We ran LAK on r2SCAN geometries on 3C-SiC (F-43m) with Bi on 0.926% of the Si sites (4.5×10²⁰ cm⁻³) (periodic array of neutral dopants, at the undoped r2SCAN lattice, no spin-orbit coupling) (remark: the same calculation in HSE06 missed its lab check) and found that its m*_opt (undoped host, rigid bands, same electron concentration) is 0.337 m_0 and its bare plasma energy for the same number of electrons in the rigid bands of the undoped host is 1.35 eV.

When the reaction [C4H9S]* + Ru(EtCp)2 → EtCp* + [C4H9S]Ru(EtCp) (Ru(EtCp)2 = bis(ethylcyclopentadienyl)ruthenium) at a full inhibitor layer of butanethiol (bound by BuSH + OH* → C4H9S* + H2O; 5.6 per nm²) on native copper oxide modeled as Cu2O(100) with 5.6 bridging OH nm⁻² (surface cell area 1.43 nm², p = 10 Pa) is calculated with transition-state theory on HSE06-D3(BJ)//r2SCAN+rVV10 (remark: not checked against measurements; a surface atom is drawn up, over an unknown barrier; an inhibitor lifts off the surface, over an unknown barrier; from a constrained structure, not a true saddle; with estimated vibrations), the log10 of the fraction of impinging molecules that react at 250 °C is -65.3.

We ran HSE06 on r2SCAN geometries on InAs (F-43m) with Sn on 3.7% of the In sites (6.6×10²⁰ cm⁻³) (periodic array of neutral dopants, at the undoped r2SCAN+rVV10 lattice, no spin-orbit coupling) (remark: this method missed its lab check) and found that its Burstein–Moss shift of the undoped host at the same electron concentration in the rigid-band approximation is 1.514 eV, its m*_opt (undoped host, rigid bands, same electron concentration) is 0.233 m_0 and its bare plasma energy for the same number of electrons in the rigid bands of the undoped host is 1.97 eV.

We ran harmonic free energies on r2SCAN+rVV10//rev-vdW-DF2 on an adlayer of CO on Ni/Si-terminated NiSi(010) (axes b < a < c) (1.16 nm² cell) (remark: not checked against measurements; rough, and ignores reactions) and found that its equilibrium surface coverage at 200 °C under 10 Pa of CO is 6.9 per nm², its equilibrium surface coverage at 300 °C under 10 Pa of CO is 3.5 per nm² and its equilibrium surface coverage at 400 °C under 10 Pa of CO is 0.0 per nm².

We ran rev-vdW-DF2 on *CH3CNHCH → *CH3CNHC + *H over Ru(0001) (remark: this method missed its lab check) and found that its forward activation barrier from the adsorbed reactant is 0.44 eV.

We ran GGA-PBEsol on random substitution of nitrogen by sulfur in hafnium(III) nitride (No. 225) (6% of N sites, equivalent to 2.9 per 100 total lattice sites) and found that its closest S···S contact is 3.01 Å, its shortest S–N distance is 3.09 Å, its shortest S–Hf distance is 2.36 Å, its closest N···N contact is 3.05 Å, its shortest N–Hf distance is 2.11 Å and its closest Hf···Hf contact is 2.91 Å.

When the gas-phase dissociative ionization e⁻ + GeCpMe3 → GeCpMe2⁺ + CH3 + 2 e⁻ is calculated with B2GP-PLYP-D3(BJ)//ωB97X-D3(BJ) (remark: not checked against measurements), the thermodynamic threshold (T = 0 K) is 9.05 eV.

We ran HSE06 on r2SCAN geometries on an O atom (bonded to 1 In, 1 Ga and 1 Zn; 3.58 Å from the defect) at interstitial H (charge -1; as a hydroxyl; nearest metals Ga at 2.3 Å, In at 2.8 Å, In at 2.9 Å, In at 3.2 Å and In at 3.3 Å) in amorphous InGaZnO4 (remark: such values missed their lab check; a learned potential made the glass; it may ionize in a larger cell; metals trap two of the electrons, and in HSE06 such forms are almost never as stable as charge +1) and found that its ¹⁷O C_Q is 5.20 MHz.

When HfCl4 adsorbed on GaN(0001), with NH2 on three in four of the top Ga atoms and NH3 on the rest (coverage 0.95 per nm², intact) is calculated with RPBE-D3//r2SCAN+rVV10 (remark: not checked against measurements; the slab has an unscreened polarization field), the adsorption energy, negative when adsorption is favourable is -1.31 eV.

We ran DD-r2SCAN on a V_{C}-N_{C} pair in zinc-blende carborundum (minimum-energy configuration at every charge state) (remark: not checked against measurements) and found that its minimum principal component of the elastic dipole tensor for q = 0 (positive = expansive) is -26.6 eV, its intermediate eigenvalue of the elastic dipole tensor in charge state 0 (positive for lattice expansion) is -1.1 eV and its maximum eigenvalue of the elastic dipole tensor Pij for q = 0 (positive = expansive) is 16.2 eV.

We ran RPBE on r2SCAN geometries on osmium vacancy hopping in osmium (No. 194) (diffusion of a constituent element) and found that its activation energy for diffusion including vacancy formation, thermal equilibrium vacancies is 6.07 eV.

When Hf(NMe2)4 adsorbed on Ir(111), with a quarter layer of O in fcc hollows (2×2) (coverage 0.98 per nm², intact) is calculated with vdW-DF2 (remark: not checked against measurements), the adsorption energy, negative when adsorption is favourable is -2.13 eV.